Simulation summary

MnPdAl2 (space group P4/mmm), (110) surface, 4.0 Å film
functional: optB86b-vdW+SOC
density of states within about 0.2 eV of the Fermi level: 0.609 states/eV per atom
largest spin moment on one atom: 2.981 μB
largest orbital moment on one atom, in size: 0.017 μB

Ta2PdAl3(10-10) surface (space group P63/mmc, no. 194), 13.4 Å film
functional: HISS
density of states within about 0.2 eV of the Fermi level: 0.364 states/eV per atom

WMo2Ge6(100) surface (space group Fmmm, no. 69), 7.0 Å film
functional: DFT-PBEsol
density of states within about 0.2 eV of the Fermi level: 0.737 states/eV per atom

Ta2Co3Au2(0001) surface (space group R-3m, no. 166), 19.9 Å film
functional: BEEF-vdW
remark: doubtful: the cells may be in different spin or electronic states, so their differences needn't come from the stated change
density of states within about 0.2 eV of the Fermi level: 0.844 states/eV per atom

Ti2Ni (space group I4/mcm), (100) surface, 11.9 Å film
functional: DFT-PBEsol
density of states within about 0.2 eV of the Fermi level: 1.517 states/eV per atom

Mg3AgCu2 (space group P4/mmm, no. 123)
functional: DFT-PBEsol
density of states within about 0.2 eV of the Fermi level: 0.321 states/eV per atom

TaSn2S4Se2 (space group Cm, no. 8), free-standing 2D crystal, 1 layer
functional: HSE06+D3(BJ)
density of states within about 0.2 eV of the Fermi level: 0.157 states/eV per atom

TiTaCu (space group P4/nmm), (100) surface, 4.8 Å film
functional: DFT-HSE06
density of states within about 0.2 eV of the Fermi level: 0.650 states/eV per atom

PdAg8(100) surface (space group I4/mmm, no. 139), 8.6 Å film
functional: HISS
density of states within about 0.2 eV of the Fermi level: 0.264 states/eV per atom

NiTeS2 (space group R-3m, no. 166)
functional: DFT-PBEsol
density of states within about 0.2 eV of the Fermi level: 0.697 states/eV per atom
mean Fermi velocity: 5.253 10⁵ m/s
elastic constant C11: 106.0 GPa
elastic constant C12: 87.81 GPa
elastic constant C13: 57.56 GPa
elastic constant C33: 195.2 GPa

Mg3RhCu2, (110) film, about 9 Å thick, with In for the outermost Mg
functional: WC
remark: doubtful
density of states within about 0.2 eV of the Fermi level: 0.367 states/eV per atom

Zr2TiZn3(101) surface (space group P4/mmm, no. 123), 12.2 Å film
functional: WC
density of states within about 0.2 eV of the Fermi level: 0.957 states/eV per atom

NbW2Mo(010) surface (space group Immm, no. 71), 9.0 Å film
functional: HISS
density of states within about 0.2 eV of the Fermi level: 0.518 states/eV per atom

La3PSe2 (space group Immm, no. 71)
functional: DFT-HSE06
density of states within about 0.2 eV of the Fermi level: 0.361 states/eV per atom

Zr3Al2(100) surface (space group P42/mnm, no. 136), 11.4 Å film
functional: vdW-DF2
density of states within about 0.2 eV of the Fermi level: 1.238 states/eV per atom

Zr2InAl (space group I-4m2), (100) surface, 10.4 Å film
functional: DFT-PBEsol
density of states within about 0.2 eV of the Fermi level: 0.848 states/eV per atom